Computed values

Compound & Symmetry & Case & Functional & Result \\
\hline
W2CoB2 & Immm & uniaxial [100] strain of +1% & PBE & density of states within about 0.2 eV of the Fermi energy 0.482 states/eV per atom \\
Cs2V2O3F2 & C2/m & - & r2SCAN & net spin moment 0.0 Bohr magnetons per atom \\